Simulation summary

gas-phase reaction MoBr4 + N2H4 → Mo(NH2NH)Br3 + HBr | ωB97X-D3(BJ) | r(Mo–N) for the bond formed in the first product 1.91 angstrom | Mayer bond order between the newly bonded Mo and N atoms in the first product 1.48 | charge on Mo in the first product from Hirshfeld population analysis 0.53 e | interatomic distance R(H-Br) of the newly created bond in the second product 1.42 angstrom | second-product Mayer bond order for the newly created H–Br bond 0.99
the gas-phase reaction Mo(N(CH3)2)4 + cyclo[NHSiH2NHSiH2] → Mo(cyclo[NSiH2NHSiH2])(N(CH3)2)3 + HN(CH3)2, second reactant: a molecular model of a silazane ring of two Si; surface modeled: silicon nitride | ωB97X-D3(BJ) | r(Mo–N) for the bond formed in the first product 1.96 angstrom | Mayer bond order between the newly bonded Mo and N atoms in the first product 0.84 | charge on Mo in the first product from Hirshfeld population analysis 0.67 e | interatomic distance R(H-N) of the newly created bond in the second product 1.01 angstrom | second-product Mayer bond order for the newly created H–N bond 0.98